Calculations on W substituting for Mo in C15 ZrMo2 in Fd-3m (1 in 16) with DFT (PBEsol) yield a density of states within about 0.4 eV of the Fermi energy of 0.613 states/eV per atom.

With PBE+D3(BJ), we obtain for a Cl_S center (next to 3 W) in TaWS4 in P-6m2 (1 in 16) a density of states within about 0.4 eV of the Fermi energy of 0.378 states/eV per atom.

With DFT (PBEsol), we obtain for Ga substituting for Ge in PdNiGeSi in Pmn21 (1 in 8) a density of states within about 0.4 eV of the Fermi energy of 0.284 states/eV per atom.

With DFT (PBEsol), we obtain for an O_N center (next to 6 Zr) in Zr2NbN3 in P-3m1 (1 in 12) a density of states within about 0.4 eV of the Fermi energy of 0.365 states/eV per atom.

With DFT (PBE), we obtain for EuTe in I4/mmm (under -2% of biaxial strain in the (001) plane) (remark: doubtful) a density of states within about 0.4 eV of the Fermi energy of 0.866 states/eV per atom and a spin polarisation of the electronic states near the Fermi level of 82.01 %.

Calculations on ordered HgGaSe1.5Te0.5 in P3m1 with revPBE+D3(BJ) yield a density of states within about 0.4 eV of the Fermi energy of 0.432 states/eV per atom.

With r²SCAN+D3(BJ), we obtain for LiHg3 in P63/mmc (remark: doubtful) a density of states within about 0.4 eV of the Fermi energy of 0.252 states/eV per atom.

Calculations on CdSnSb2 in R3m with DFT (PBE) yield a density of states within about 0.4 eV of the Fermi energy of 0.227 states/eV per atom.

Calculations on CuSnO2 in P4mm with PBE+D3(BJ) (remark: doubtful) yield a density of states within about 0.4 eV of the Fermi energy of 0.424 states/eV per atom.

Calculations on ordered Ta0.5Nb0.5N in P-6m2 with DFT (PBE) yield a density of states within about 0.4 eV of the Fermi energy of 0.192 states/eV per atom.

Calculations on a Co_Pt center in PtPdNi2Si4 in Pm (1 in 4) with r2SCAN meta-GGA yield a density of states within about 0.4 eV of the Fermi energy of 0.277 states/eV per atom.

Calculations on TaTiSi2 in Cmmm with DFT (PBEsol) yield a density of states within about 0.4 eV of the Fermi energy of 0.540 states/eV per atom.